Calculated properties

When ScIr$_{2}$AuB$_{2}$ (scandium iridium gold boride) (No. 65) is calculated with MS0, the density of states within about 0.2 eV of the Fermi level is 0.331 states/eV per atom.
When TiCoGe (titanium cobalt germanide) (No. 189) ((0001) biaxial strain, ε$_{∥}$ = +3.6%, ε$_{⊥}$ = 0) is calculated with PBEsol, the net magnetic moment is 0.15 μB per atom.
We ran r2SCAN on TaSnSe2 (P-6m2) (-2.25% uniaxial strain along [1-100], other dimensions held) (remark: without LO-TO splitting) and found that its highest zone-center phonon frequency is 284 cm⁻¹.
When LiScSn2O6 (R3) is calculated with PBEsol, the mean electron effective mass is 0.42 electron masses.
We ran optPBE-vdW on BaPb2S3 (Immm) (remark: doubtful) and found that its mean electron effective mass is 0.27 electron masses.
We ran PET-MAD-S 1.6 (machine-learned potential) on Hf$_{2}$Ti$_{3}$ZrN$_{6}$ (hafnium titanium zirconium nitride) (No. 164) (remark: without LO-TO splitting) and found that its highest zone-center phonon frequency is 557 cm⁻¹.
When ScTiB$_{4}$ (scandium titanium boride) (No. 191) is calculated with HSE06 (remark: doubtful: it includes the strain energy of another functional's geometry), the formation energy is -1.03 eV per atom.
When In$_{3}$Al$_{2}$PSb$_{4}$ (No. 160) ((0001) in-plane biaxial strain of +3%) is calculated with PBE0, the calculated smallest direct gap is 0.648 eV.
When intermetallic Rh$_{4}$PtAl$_{5}$ (No. 123) is calculated with PET-MAD-S 1.6 (machine-learned potential) (remark: without LO-TO splitting), the highest zone-center phonon frequency is 398 cm⁻¹.
When Co2Fe3 (C2/m) (+2.4% biaxial strain in the (001) plane, other dimensions held) is calculated with N12, the net magnetic moment is 2.20 μB per atom.
When LiScC (lithium scandium carbide) (No. 216) is calculated with r2SCAN, the mean lattice thermal conductivity at 300 K is 43.21 W/(m K) and the mean lattice thermal conductivity at 300 K with a single isotope of each element is 44.17 W/(m K).
When Cs$_{3}$KMoWO$_{8}$ (No. 156) is calculated with HSE06, the volume is 22.7 Å³ per atom.
We ran HSE06 on InAl$_{4}$As$_{2}$Sb$_{3}$ (No. 8) (under uniaxial strain of +2% in the [010] direction, other dimensions fixed) and found that its lowest optical phonon at the zone centre (negative if imaginary) is 48.32 cm⁻¹.
When intermetallic Sr$_{2}$ZnAl$_{7}$ (No. 115) is calculated with mBEEF, the formation energy is -0.30 eV per atom.
When Sc$_{2}$Al$_{3}$N$_{5}$ (scandium aluminum nitride) (No. 44) is calculated with PET-OMat-S (machine-learned potential), the shear modulus (Hill average) is 75.92 GPa, the Young's modulus (Hill average) is 196.6 GPa, the Poisson's ratio (Hill average) is 0.295, the longitudinal speed of sound in a polycrystal is 8.894 km/s, the transverse speed of sound in a polycrystal is 4.797 km/s and the elastic Debye temperature is 693.9 K.
We ran PBEsol on Ge$_{2}$STe (No. 122) (remark: without LO-TO splitting) and found that its highest zone-center phonon frequency is 200 cm⁻¹.